Compound, Symmetry, Method, Minimum optical phonon frequency ω_min at the Γ point (imaginary modes negative) [cm⁻¹]
BaAg4Sb2, P42/mnm, GGA-PBEsol, 34.98
Bi4S5Se, "C2/m, No. 12", PET-OMat-S+D3(BJ) (machine-learned potential), 12.70
Tl2CaBr4, "C2/m, No. 12", GGA-PBEsol, 27.50
La3PAs2, "Immm, No. 71", SevenNet-l3i5 (machine-learned potential), 78.13
RuZr3O, "Cmcm, No. 63", r²SCAN, 70.90
AgScAs2, "P4/nmm, No. 129", GGA-PBEsol, 57.80
Pd6Ge2S, "P-62m, No. 189", GGA-PBEsol, 67.25
SnPt8, "I4/mmm, No. 139", SevenNet-l3i5 (machine-learned potential), 61.12